magnesium cadmium zinc selenide MgCdZn$_2$Se$_4$ (#121); PET-MAD-S 1.6+D3(BJ) (machine-learned potential) (remark: without LO-TO splitting); highest-frequency Γ mode without LO–TO splitting 316 1/cm
GaIn$_4$N$_4$Sb (#160); r²SCAN (remark: without LO-TO splitting); highest-frequency Γ mode without LO–TO splitting 683 1/cm